ordered BeTe0.5Se0.5(100) slab [P-4m2, No. 115] by r²SCAN -> surface formation energy 0.45 J/m^2
CsLiGa2S2Br4(100) slab [P1, No. 1] by r²SCAN -> surface formation energy 0.12 J/m^2
orthorhombic perovskite CaCoO3(011) slab by r²SCAN -> surface formation energy 0.99 J/m^2
(SF3)(BF4) [Pnma], (100) surface by r²SCAN+rVV10 -> surface formation energy 0.18 J/m^2
Pd6ThO8(111) slab [Fm-3m, No. 225] by r²SCAN (remark: may be polar) -> surface formation energy 1.12 J/m^2
ordered MnGe0.5Si0.5(102) slab [P2_1, No. 4] by r²SCAN -> surface formation energy 1.41 J/m^2
Hf3NiO(130) slab [Cmcm, No. 63], NSP calculation by r²SCAN -> surface formation energy 1.83 J/m^2
GdFeNi4(201) slab [Cmmm, No. 65] by r²SCAN -> surface formation energy 2.05 J/m^2
calcium nickel nitride(001) slab [P4_2/mmc, No. 131], NSP calculation by r²SCAN -> surface formation energy 1.45 J/m^2
LiCrN2(102) slab [I-42d, No. 122] by r²SCAN -> surface formation energy 1.35 J/m^2
TaCuSi(11-21) slab [P-62m, No. 189] by r²SCAN -> surface formation energy 1.90 J/m^2
InSb3Te6(101) slab [P2_1/m, No. 11] by r²SCAN+rVV10 -> surface formation energy 0.27 J/m^2